Simulation summary

With PBEsol, we obtain for Ta<sub>4</sub>FeTe<sub>4</sub>Se<sub>4</sub> (F-43m, no. 216) (remark: not the ground state) a V/N of 24.0 Å³ per atom.
With GFN1-xTB (tight binding), we obtain for GeSi5N8 (R-3m) (at 1.5 GPa) a V/N of 9.1 Å³ per atom.
With r2SCAN, we obtain for Ta<sub>2</sub>WMoSe<sub>8</sub> (P3m1, no. 156) (remark: doubtful: it includes the strain energy of another functional's geometry) a ΔH<sub>f</sub> of -0.77 eV atom⁻¹.
With PBE, we obtain for BaMgSe<sub>2</sub> (R-3m, no. 166) (under 2 GPa) a V/N of 27.3 Å³ per atom.